Simulation summary

We ran GGA-PBEsol on niobium on the zirconium site in tetragonal Zr4RhGe (I422) (substitution level 1/16) and found that its density of states within about 0.4 eV of the Fermi energy is 0.971 states/eV per atom. We ran BEEF-vdW on orthorhombic ordered Mg0.5Zn0.5O(100) surface (Pna21) (film 14.1 angstroms in thickness) and found that its E_vac − E_VBM is 5.81 eV. When tetragonal CaScSe2(100) surface (P4/nmm) (film 6.0 angstroms in thickness) is calculated with vdW-DF-cx, the density of states within about 0.2 eV of the Fermi energy is 0.571 states/eV per atom. When a 2D form of rhombohedral Cu2SnCl6 (R-3) (N = 2 layers) is calculated with r2SCAN+rVV10, the hole eff. mass (directional harmonic avg.) is 2.155 mₑ. We ran r²SCAN on a neutral missing aluminum atom in orthorhombic Pt2Pd5Al (Pbam) (supercell size: 32 atoms, reference: pure elements) and found that its ΔE_f is 3.87 eV. We ran GGA-PBEsol on KGaTe2 (I-42d) (remark: doubtful: the cell is unstable against strain in DFT) and found that its C11 is 46.57 GPa, its C12 is 18.39 GPa, its C13 is 14.11 GPa, its C33 is 15.97 GPa and its C44 is 8.72 GPa. When cubic Cs2MnBr6(110) surface (Fm-3m) (film 11.2 angstroms in thickness) is calculated with r²SCAN, the magnetic moment per atom is 0.33 μ_B/atom. We ran LDA on phosphorus on the germanium site (site 4 of 6) in monoclinic Ge3C4 (Cm) (substitution level 1/18) and found that its density of states within about 0.4 eV of the Fermi energy is 0.155 states/eV per atom. When hexagonal Rb2KAs(11-20) surface (P63/mmc) (film 14.6 angstroms in thickness) is calculated with r2SCAN+SOC (remark: doubtful: it includes the strain energy of another functional's geometry), the surface energy per unit area is 0.28 J/m². We ran GGA-PBEsol on a neutral missing aluminum atom (site 3 of 3) in trigonal ordered In0.25Al0.75As (P3m1) (supercell size: 32 atoms, reference: pure elements) (remark: doubtful) and found that its ΔE_f is 3.73 eV. When triclinic vanadium(III) sulfide (P-1) is calculated with GGA-PBEsol, the a-axis lattice constant is 5.532 Å, the b-axis length is 5.617 Å and the lattice parameter c is 6.484 Å. We ran GGA-PBEsol on germanium on the molybdenum site in monoclinic barium molybdate (C2/c) (substitution level 1/4) and found that its reflectance R at λ = 589 nm is 10.82 %, its RI at 589 nm is 1.980, its k (589 nm) is 0.028, its RI at 193 nm is 2.276 and its k (193 nm) is 0.695.